{"formula": "rhombohedral As2 S6 Ti1", "sg": "R3, No. 146", "case": "(0001) plane strained biaxially by +1.5%, remaining dimensions unchanged", "xc": "rVV10", "frequency of the lowest Γ-point optical mode (negative values denote imaginary frequencies) [cm⁻¹]": 85.47}
{"formula": "Y2CN2O2", "sg": "P-3m1", "case": "+3% biaxial strain in the (0001) plane", "xc": "r²SCAN", "frequency of the lowest Γ-point optical mode (negative values denote imaginary frequencies) [cm⁻¹]": 121.5, "lattice thermal conductivity at 300 K, averaged over x, y and z [W m⁻¹ K⁻¹]": 5.795, "300 K lattice thermal conductivity (LTC) transverse to the c axis [W m⁻¹ K⁻¹]": 6.443, "c-axis component of the lattice thermal conductivity tensor at 300 K [W m⁻¹ K⁻¹]": 4.498, "mean κ_lat of the monoisotopic crystal at T = 300 K [W m⁻¹ K⁻¹]": 5.795}
{"formula": "hexagonal hafnium(IV) sulfide (HfS2)", "sg": "P63mc, No. 186", "xc": "rVV10", "frequency of the lowest Γ-point optical mode (negative values denote imaginary frequencies) [cm⁻¹]": 18.60}
{"formula": "tetragonal Au1 In1 Ni2", "sg": "P4/mmm, No. 123", "xc": "LDA", "frequency of the lowest Γ-point optical mode (negative values denote imaginary frequencies) [cm⁻¹]": 102.2}
{"formula": "orthorhombic Re1 Rh2", "sg": "Cmcm, No. 63", "case": "ε_biax = -2% in the (010) plane", "xc": "GGA-PBEsol", "frequency of the lowest Γ-point optical mode (negative values denote imaginary frequencies) [cm⁻¹]": 101.5}
{"formula": "rhombohedral Ga5 Zn3", "sg": "R-3m, No. 166", "xc": "GGA-PBEsol", "frequency of the lowest Γ-point optical mode (negative values denote imaginary frequencies) [cm⁻¹]": -38.31}
{"formula": "alpha-BaZrP2O8", "sg": "C2/m", "xc": "r2SCAN+D3(BJ)", "frequency of the lowest Γ-point optical mode (negative values denote imaginary frequencies) [cm⁻¹]": 43.48, "average high-frequency dielectric constant": 2.911, "mean long-wavelength refractive index": 1.706}
{"formula": "MgAg2SiSe4", "sg": "I-42m", "case": "+3% uniaxial strain along [001]", "xc": "r²SCAN", "frequency of the lowest Γ-point optical mode (negative values denote imaginary frequencies) [cm⁻¹]": 39.66}
{"formula": "rhombohedral Au2 La1 Pd1", "sg": "R3m, No. 160", "xc": "r²SCAN", "frequency of the lowest Γ-point optical mode (negative values denote imaginary frequencies) [cm⁻¹]": 34.14}
{"formula": "monoclinic Ag1 Cd1 Li1 O2", "sg": "C2/m, No. 12", "xc": "MACE-MPA-0+D3(BJ) (machine-learned potential)", "frequency of the lowest Γ-point optical mode (negative values denote imaginary frequencies) [cm⁻¹]": -35.63}
{"formula": "cubic Cu1 Ti3", "sg": "Pm-3n, No. 223", "xc": "EAM (force field)", "frequency of the lowest Γ-point optical mode (negative values denote imaginary frequencies) [cm⁻¹]": 67.91}
{"formula": "Ag2GeCdCl6", "sg": "R3", "xc": "MACE-MPA-0 (machine-learned potential)", "frequency of the lowest Γ-point optical mode (negative values denote imaginary frequencies) [cm⁻¹]": 27.15}
{"formula": "Zn2GeTe4", "sg": "I-4", "xc": "HSE06", "frequency of the lowest Γ-point optical mode (negative values denote imaginary frequencies) [cm⁻¹]": 57.30}
{"formula": "rocksaline MgMoN2", "case": "ε_biax = +0.8% in the (11-20) plane", "xc": "r²SCAN", "frequency of the lowest Γ-point optical mode (negative values denote imaginary frequencies) [cm⁻¹]": 119.2, "lattice thermal conductivity at 300 K, averaged over x, y and z [W m⁻¹ K⁻¹]": 48.66, "300 K lattice thermal conductivity (LTC) transverse to the c axis [W m⁻¹ K⁻¹]": 59.80, "c-axis component of the lattice thermal conductivity tensor at 300 K [W m⁻¹ K⁻¹]": 26.38, "mean κ_lat of the monoisotopic crystal at T = 300 K [W m⁻¹ K⁻¹]": 58.37}
{"formula": "rhombohedral C3 Si5", "sg": "R3m, No. 160", "xc": "GGA-PBEsol", "frequency of the lowest Γ-point optical mode (negative values denote imaginary frequencies) [cm⁻¹]": 81.62}
{"formula": "Rn", "sg": "P63/mmc", "case": "at 3 GPa", "xc": "optB86b-vdW", "frequency of the lowest Γ-point optical mode (negative values denote imaginary frequencies) [cm⁻¹]": 30.69}